Calculated properties

When Cd impurity in Pd2Si (P-62m) (chemical-potential range limited by precipitation of the pure elements or by vacancies forming spontaneously, without other compounds as competing phases) is calculated with optB86b-vdW on r2SCAN geometries (remark: not checked against measurements; this route is in doubt), the equilibrium activation energy for diffusion by the interstitial mechanism, relative to its most stable site (Pd-rich limit) is 5.49 eV and the equilibrium activation energy for diffusion by the interstitial mechanism, relative to its most stable site (Si-rich limit) is 4.55 eV.
When Sn impurity in MoN (Pnma) (chemical-potential range limited by precipitation of the pure elements or by vacancies forming spontaneously, without other compounds as competing phases) is calculated with r2SCAN (remark: not checked against measurements; the perfect host can distort, which makes this less sure; this route is in doubt), the equilibrium activation energy for diffusion by the interstitial mechanism, relative to its most stable site (Mo-rich limit) is 10.17 eV and the equilibrium activation energy for diffusion by the interstitial mechanism, relative to its most stable site (N-rich limit) is 11.20 eV.